oxygen vacancy near the a-ZrO2/a-Al2O3 interface, interface 2, depth 5.2 Å into a-Al2O3, 3 aluminum neighbors
functional: r²SCAN
remark: one site in one model; shallow levels aren't counted; a lower structure may be missing
preferred charge state for a Fermi level at the valence band top of amorphous ZrO2: 2 e
equilibrium charge state at EF = EC in a-ZrO2: 0.00 e